DFT results

HSE06 gives the Ca_{Mg} defect in cubic ordered Mg0.25Zn0.75Se in P-43m (chemically ordered alloy) a r_min(Ca–Se), charge state q = 0 of 2.74 Å and a Ca off-site displacement, q = 0 of 0.02 Å.